formula	symmetry	method	remark	−ΔE_rxn for H₂ uptake [eV per molecule]
tetragonal AgZr₂Mg	P4/mmm	r2SCAN	the crystal is unstable	2.51